Computed values

Task: estimate the optB86b-vdW result for lutetium tantalate (LuTaO4) (space group P2/c, monoclinic) (+0.8% uniaxial strain along [010]).
Answer: calculated energy band gap 4.39 eV